{"compound": "cubic indium(II) sulfide (InS)", "space_group": "No. 225", "method": "rev-vdW-DF2", "energy of formation [eV per atom]": -0.54, "experiment": "InS (Pnnm): formation enthalpy = -133.9 kJ/mol (298 K)"}
{"compound": "trigonal SiGe", "space_group": "No. 164", "method": "PBEsol", "energy of formation [eV per atom]": 0.03}
{"compound": "Al4P2AsSb", "space_group": "P-4m2", "method": "PBEsol", "energy of formation [eV per atom]": -0.39}
{"compound": "rhombohedral YGaH6", "space_group": "No. 166", "method": "rSCAN", "remark": "doubtful: it includes the strain energy of another functional's geometry", "energy of formation [eV per atom]": -0.07}
{"compound": "hexagonal Ta2SiB", "space_group": "No. 194", "method": "LDA", "energy of formation [eV per atom]": -0.58}
{"compound": "monoclinic silver aluminum disulfide (AgAlS2)", "space_group": "No. 15", "method": "PBEsol", "remark": "doubtful: it relaxed to a cell whose proportions differ from the given one's by over 8%", "energy of formation [eV per atom]": -0.66}
{"compound": "orthorhombic Pt2CuIn", "space_group": "No. 65", "method": "optPBE-vdW", "energy of formation [eV per atom]": -0.28}
{"compound": "tetragonal Na2AlGaS4", "space_group": "No. 82", "method": "PBEsol", "energy of formation [eV per atom]": -1.10}
{"compound": "hexagonal HgInSe", "space_group": "No. 187", "method": "LDA", "remark": "doubtful: it includes the strain energy of another functional's geometry", "energy of formation [eV per atom]": -0.14}
{"compound": "tetragonal Sc4IrAu", "space_group": "No. 123", "method": "HSE06", "energy of formation [eV per atom]": -0.66}
{"compound": "triclinic LiSrCuCl3F3", "space_group": "No. 1", "method": "PBEsol", "remark": "not the ground state; doubtful", "energy of formation [eV per atom]": -1.99}
{"compound": "rhombohedral LiBiSSe", "space_group": "No. 160", "method": "PET-OMAD-S (machine-learned potential)", "energy of formation [eV per atom]": -0.76}
{"compound": "Cs2Ag2HfSe2S2", "space_group": "C2", "method": "MACE-MPA-0 (machine-learned potential)", "energy of formation [eV per atom]": -1.04}
{"compound": "Ca2AuZn6", "space_group": "P-3m1", "method": "SevenNet-l3i5 (machine-learned potential)", "energy of formation [eV per atom]": -0.33}
{"compound": "MgTaN2", "space_group": "I41/amd", "method": "RPA@r²SCAN", "energy of formation [eV per atom]": -1.20}
{"compound": "tetragonal La2InNiB2N2", "space_group": "No. 115", "method": "HSE06", "energy of formation [eV per atom]": -0.81}
{"compound": "orthorhombic BeHg2Se2Te", "space_group": "No. 44", "method": "LDA", "remark": "doubtful: it includes the strain energy of another functional's geometry", "energy of formation [eV per atom]": -0.32}
{"compound": "hexagonal Ti6SeO5", "space_group": "No. 189", "method": "vdW-DF-cx", "remark": "doubtful: it includes the strain energy of another functional's geometry", "energy of formation [eV per atom]": -2.23}
{"compound": "orthorhombic SbInO3", "space_group": "No. 62", "method": "r²SCAN+D4", "remark": "doubtful: it includes the strain energy of another functional's geometry", "energy of formation [eV per atom]": -1.56}
{"compound": "beta-mercuric sulfide", "method": "RPA@r²SCAN", "remark": "doubtful: it includes the strain energy of another functional's geometry", "energy of formation [eV per atom]": -0.24, "experiment": "formation enthalpy = -53.6 kJ/mol (black, cubic)"}
{"compound": "orthorhombic Zn4SnS3Se2", "space_group": "No. 44", "method": "PBEsol", "energy of formation [eV per atom]": -0.47}
{"compound": "tetragonal MgZn3O4", "space_group": "No. 115", "method": "r2SCAN", "energy of formation [eV per atom]": -1.93}
{"compound": "Hg4Br3Cl3I2", "space_group": "Fmm2", "method": "rVV10", "energy of formation [eV per atom]": -0.64}
{"compound": "rhombohedral CdSnAsSb", "space_group": "No. 160", "method": "HSE06", "energy of formation [eV per atom]": -0.13}
{"compound": "orthorhombic LuCu4Ga", "space_group": "No. 65", "method": "r2SCAN", "energy of formation [eV per atom]": -0.30}
{"compound": "KNaSn2Cl6", "space_group": "R3", "method": "PET-MAD-S 1.6 (machine-learned potential)", "energy of formation [eV per atom]": -1.56}
{"compound": "tetragonal Sr4Sb2O", "space_group": "No. 107", "method": "SevenNet-0+D3(BJ) (machine-learned potential)", "remark": "doubtful", "energy of formation [eV per atom]": -1.65}
{"compound": "cubic MoFeCoPb", "space_group": "No. 216", "method": "PET-OMat-S (machine-learned potential)", "energy of formation [eV per atom]": 0.52}
{"compound": "orthorhombic TiVNb2O8", "space_group": "No. 71", "method": "PBEsol", "energy of formation [eV per atom]": -2.71}
{"compound": "Rb5NaS2Te", "space_group": "P4/mmm", "method": "HSE06", "energy of formation [eV per atom]": -1.03}
{"compound": "orthorhombic MgLa2O4", "space_group": "No. 64", "method": "SevenNet-0 (machine-learned potential)", "energy of formation [eV per atom]": -3.20}
{"compound": "Ba2ScTaO6", "space_group": "P4/mmm", "method": "PBEsol", "energy of formation [eV per atom]": -3.27}